Calculated properties

[RPBE on rescaled r²SCAN geometries] Al3 Ir1 (P63/mmc), freestanding 0.56-nm-diameter nanowire oriented along the [10-10] direction, 12 atoms per repeat, as Al9Ir3 (remark: not checked against measurements; partly reconstructed from the ideal cut): excess energy with respect to bulk at 0 K = 1.032 eV atom⁻¹, surface excess energy based on nominal area at 0 K = 1.49 J/m2
[RPBE on rescaled r²SCAN geometries] C1 Ta1 (Fm-3m), self-supporting film (orientation (100), thickness 1.34 nm), 6 atomic layers (remark: not checked against measurements): excess energy with respect to bulk at 0 K = 0.134 eV atom⁻¹, surface excess energy based on nominal area at 0 K = 1.28 J/m2
[RPBE on rescaled r²SCAN geometries] Al1 Ni1 (Pm-3m), freestanding 2.33-nm-diameter nanowire oriented along the [100] direction, 104 atoms per repeat, as Al52Ni52 (remark: not checked against measurements): excess energy with respect to bulk at 0 K = 0.237 eV atom⁻¹, surface excess energy based on nominal area at 0 K = 1.82 J/m2
[r²SCAN] Rh1 Si1 (Pnma), self-supporting film (orientation (010), thickness 0.46 nm), 3 atomic layers (remark: not checked against measurements; magnetic here, unlike the bulk, perhaps spuriously): excess energy with respect to bulk at 0 K = 0.725 eV atom⁻¹, surface excess energy based on nominal area at 0 K = 1.97 J/m2
[PBEsol on rescaled r²SCAN geometries] Al3 Hf1 (I4/mmm), self-supporting film (orientation (101), thickness 1.16 nm), D022 structure, 13 atomic layers, both faces Al-terminated and cut 0.90 Å above the next Al layer (remark: not checked against measurements; partly reconstructed from the ideal cut): energy ΔE above the bulk crystal at T = 0 K with Al metal as the reservoir for atoms in excess of stoichiometry = 0.291 eV atom⁻¹, 0 K surface excess energy per nominal area with a metallic Al reservoir for off-stoichiometric atoms = 1.60 J/m2
[RPBE on rescaled r²SCAN geometries] Co1 Si2 (Fm-3m), freestanding 1.94-nm-diameter nanowire oriented along the [110] direction, 89 atoms per repeat, as Co30Si59 (remark: not checked against measurements): energy ΔE above the bulk crystal at T = 0 K with Co metal as the reservoir for atoms in excess of stoichiometry = 0.265 eV atom⁻¹, 0 K surface excess energy per nominal area with a metallic Co reservoir for off-stoichiometric atoms = 1.61 J/m2
[r²SCAN] Al2 Au1 (Fm-3m), self-supporting film (orientation (111), thickness 1.04 nm), 9 atomic layers, both faces Al-terminated and cut 0.87 Å above the next Au layer (remark: not checked against measurements): excess energy with respect to bulk at 0 K = 0.266 eV atom⁻¹, surface excess energy based on nominal area at 0 K = 1.23 J/m2
[r²SCAN] Ta2N (P-3m1), free-standing 0.98 nm thick (0001) film, 6 atomic layers, both faces Ta-terminated and cut 1.26 Å above the next N layer (remark: not checked against measurements): excess energy with respect to bulk at 0 K = 0.528 eV atom⁻¹, surface excess energy based on nominal area at 0 K = 3.10 J/m2
[PBEsol on rescaled r²SCAN geometries] Al3 Pt2 (P-3m1), self-supporting film (orientation (01-12), thickness 1.06 nm), 15 atomic layers (remark: not checked against measurements): excess energy with respect to bulk at 0 K = 0.319 eV atom⁻¹, surface excess energy based on nominal area at 0 K = 1.70 J/m2
[r²SCAN] Pd2 Si1 (P-62m), freestanding 0.87-nm-diameter nanowire oriented along the [2-1-10] direction, 27 atoms per repeat, as Pd18Si9 (remark: not checked against measurements; partly reconstructed from the ideal cut): excess energy with respect to bulk at 0 K = 0.691 eV atom⁻¹, surface excess energy based on nominal area at 0 K = 1.69 J/m2
[RPBE on rescaled r²SCAN geometries] Al1 Sc1 (Pm-3m), freestanding 0.77-nm-diameter nanowire oriented along the [111] direction, 14 atoms per repeat, as Al7Sc7 (remark: not checked against measurements; partly reconstructed from the ideal cut): excess energy with respect to bulk at 0 K = 0.830 eV atom⁻¹, surface excess energy based on nominal area at 0 K = 1.30 J/m2
[PBEsol on rescaled r²SCAN geometries] Al3 Pd2 (P-3m1), self-supporting film (orientation (0001), thickness 2.06 nm), 20 atomic layers, both faces Al-terminated and cut 1.02 Å above the next Pd layer (remark: not checked against measurements): excess energy with respect to bulk at 0 K = 0.152 eV atom⁻¹, surface excess energy based on nominal area at 0 K = 1.59 J/m2
[r²SCAN] Re (P63/mmc), freestanding 0.64-nm-diameter nanowire oriented along the [2-1-10] direction, 6 atoms per repeat (remark: not checked against measurements): excess energy with respect to bulk at 0 K = 2.033 eV atom⁻¹, surface excess energy based on nominal area at 0 K = 3.54 J/m2
[PBEsol on rescaled r²SCAN geometries] Al3 Ti1 (I4/mmm), freestanding 0.47-nm-diameter nanowire oriented along the [110] direction, D022 structure, 6 atoms per repeat, as Al4Ti2 (remark: not checked against measurements; partly reconstructed from the ideal cut): energy ΔE above the bulk crystal at T = 0 K with Ti metal as the reservoir for atoms in excess of stoichiometry = 1.693 eV atom⁻¹, 0 K surface excess energy per nominal area with a metallic Ti reservoir for off-stoichiometric atoms = 2.04 J/m2
[PBEsol on rescaled r²SCAN geometries] Al1 Os1 (Pm-3m), self-supporting film (orientation (110), thickness 2.33 nm), 11 atomic layers (remark: not checked against measurements): excess energy with respect to bulk at 0 K = 0.195 eV atom⁻¹, surface excess energy based on nominal area at 0 K = 2.71 J/m2
[r²SCAN] Os2Al3 (I4/mmm), free-standing 0.22 nm thick (110) film, 1 atomic layer (remark: not checked against measurements; magnetic here, unlike the bulk, perhaps spuriously): excess energy with respect to bulk at 0 K = 1.811 eV atom⁻¹, surface excess energy based on nominal area at 0 K = 2.33 J/m2
[RPBE on rescaled r²SCAN geometries] Al3 Ni2 (P-3m1), freestanding 0.59-nm-diameter nanowire oriented along the [0001] direction, 10 atoms per repeat, as Al6Ni4 (remark: not checked against measurements): excess energy with respect to bulk at 0 K = 1.015 eV atom⁻¹, surface excess energy based on nominal area at 0 K = 1.73 J/m2
[PBEsol] Ni (Fm-3m), self-supporting film (orientation (111), thickness 0.8 nm), 4 atomic layers (remark: not checked against measurements): excess energy with respect to bulk at 0 K = 0.371 eV atom⁻¹, surface excess energy based on nominal area at 0 K = 2.29 J/m2
[RPBE on rescaled r²SCAN geometries] WSi2 (I4/mmm), free-standing 2.95 nm thick (110) film, 13 atomic layers (remark: not checked against measurements): excess energy with respect to bulk at 0 K = 0.123 eV atom⁻¹, surface excess energy based on nominal area at 0 K = 2.13 J/m2
[PBEsol on rescaled r²SCAN geometries] Ni2 Si1 (Pnma), self-supporting film (orientation (001), thickness 1.05 nm), 18 atomic layers, both faces Ni-terminated and cut 0.64 Å above the next Si layer (remark: not checked against measurements): excess energy with respect to bulk at 0 K = 0.297 eV atom⁻¹, surface excess energy based on nominal area at 0 K = 2.35 J/m2
[r²SCAN] Ti (P63/mmc), freestanding 1.16-nm-diameter nanowire oriented along the [2-1-10] direction, 18 atoms per repeat (remark: not checked against measurements; partly reconstructed from the ideal cut; magnetic here, unlike the bulk, perhaps spuriously): excess energy with respect to bulk at 0 K = 0.762 eV atom⁻¹, surface excess energy based on nominal area at 0 K = 2.05 J/m2
[RPBE on rescaled r²SCAN geometries] N1 W2 (I41/amd), freestanding 0.48-nm-diameter nanowire oriented along the [110] direction, 9 atoms per repeat, as W6N3 (remark: not checked against measurements; partly reconstructed from the ideal cut): excess energy with respect to bulk at 0 K = 1.412 eV atom⁻¹, surface excess energy based on nominal area at 0 K = 2.20 J/m2
[RPBE on rescaled r²SCAN geometries] Hf1 Si2 (Cmcm), freestanding 1.3-nm-diameter nanowire oriented along the [100] direction, 30 atoms per repeat, as Hf10Si20 (remark: not checked against measurements; partly reconstructed from the ideal cut): excess energy with respect to bulk at 0 K = 0.482 eV atom⁻¹, surface excess energy based on nominal area at 0 K = 1.52 J/m2
[RPBE on rescaled r²SCAN geometries] Pt2 Si1 (I4/mmm), freestanding 0.8-nm-diameter nanowire oriented along the [110] direction, 18 atoms per repeat, as Pt12Si6 (remark: not checked against measurements): excess energy with respect to bulk at 0 K = 0.678 eV atom⁻¹, surface excess energy based on nominal area at 0 K = 1.37 J/m2